{"formula": "[SnF(H₂O)₃]⁺ in aqueous solution", "case": "distorted seesaw, singlet", "xc": "ωB97M-V/SMD//B3LYP-D4 with no outer waters", "Sn–F Wiberg bond index": 0.52, "WBI_min(Sn–OH2)": 0.25, "highest WBI among the Sn–H2O bonds": 0.32}
{"formula": "aqueous [SnF3(OH)3]²⁻", "case": "octahedral, singlet", "xc": "ωB97M-V/SMD//B3LYP-D4 with no outer waters", "Sn–F Wiberg bond index": 0.41, "minimum tin–hydroxide Wiberg bond index": 0.54, "highest WBI among the Sn–OH bonds": 0.56}
{"formula": "[SnF(OH)₃(H₂O)₂](aq)", "case": "octahedral, singlet", "xc": "ωB97M-V/SMD//B3LYP-D4 with no outer waters", "Sn–F Wiberg bond index": 0.47, "minimum tin–hydroxide Wiberg bond index": 0.61, "highest WBI among the Sn–OH bonds": 0.62, "WBI_min(Sn–OH2)": 0.27, "highest WBI among the Sn–H2O bonds": 0.28}
{"formula": "[SnF₂(H₂O)₄]2+ (solvent: water)", "case": "octahedral, singlet", "xc": "ωB97M-V/SMD//B3LYP-D4 with no outer waters", "Sn–F Wiberg bond index": 0.56, "WBI_min(Sn–OH2)": 0.39, "highest WBI among the Sn–H2O bonds": 0.40}